Computed values

Ba<sub>2</sub>Cu<sub>2</sub>O<sub>3</sub> in C2/m
functional: DFT (r2SCAN)
atomic volume: 21 Å^3/atom

La<sub>2</sub>Sb in I4/mmm
functional: r²SCAN+rVV10, for its lowest face
E<sub>surf</sub>: 0.80 J m⁻²
work function Φ: 2.40 eV

quaternary Heusler VFeCoAl in F-43m
functional: DFT (r2SCAN)
largest site-resolved magnetic moment: 1.51 μ_B
magnetization: 0.00 T
absolute value of the spin polarization at E<sub>F</sub>: 0.00 %

CoSn2 in I4/mcm
functional: DFT (r2SCAN)
crystallographic density D<sub>x</sub>: 9.04 g/cm^3
energy relative to competing phases: 112 meV atom⁻¹
cohesive energy E<sub>c</sub>: 3.64 eV per atom
DOS at E<sub>F</sub>: 0.29 per eV per atom

V<sub>2</sub>(SO<sub>4</sub>)<sub>3</sub> in P2<sub>1</sub>/c
functional: r²SCAN+U
remark: without scattering by spins
largest eigenvalue of κ<sub>lat</sub> (r2SCAN+U, phonon BTE, T = 300 K): 1.86 W/m·K

SmZnSn in P63/mmc
functional: DFT (r2SCAN)
remark: 4f levels left out
theoretical band gap: 0.0 eV

ordered AgIn<sub>0.5</sub>Al<sub>0.5</sub>SeS(11-1) slab in C2
functional: DFT (r2SCAN)
E<sub>surf</sub>: 0.4 J m⁻²

Zr<sub>3</sub>SiO<sub>8</sub>(110) slab in I-42m
functional: r²SCAN+rVV10
E<sub>surf</sub>: 1.7 J m⁻²

MgB<sub>2</sub>C<sub>2</sub> in Pnnm
functional: DFT (r2SCAN)
bulk modulus B<sub>0</sub>: 147 GPa

Zn<sub>5</sub>In<sub>2</sub>S<sub>8</sub> in P2
functional: DFT (r2SCAN)
net magnetization: 0.0 μ_B/atom

Ca<sub>2</sub>FeO<sub>4</sub> in Cmce
functional: DFT (r2SCAN)
atomic volume: 12 Å^3/atom

Ba<sub>2</sub>SrMoO<sub>6</sub> in P2<sub>1</sub>/c
functional: r²SCANh
net magnetization: 0.0 μ_B/atom